| compound | symmetry | functional | volume [Å³ per atom] |
|---|---|---|---|
| WMoSe4 | Pmmn | PBE+D3(BJ) | 20 |